B2GP-PLYP-D3(BJ)//ωB97X-D3(BJ) predicts that the gas-phase dissociative electron attachment e⁻ + MoOCl(NMe2) → MoO(NMe2) + Cl⁻ (remark: not checked against measurements; a ground state's spin is unsure) has a thermodynamic threshold (T = 0 K) of 0.99 eV. r²SCAN-D4//ωB97X-D3(BJ) gives dissociative electron capture by gaseous GaF2Cl to give GaF2⁻ and atomic chlorine (remark: not checked against measurements) a thermodynamic threshold (T = 0 K) of 1.30 eV.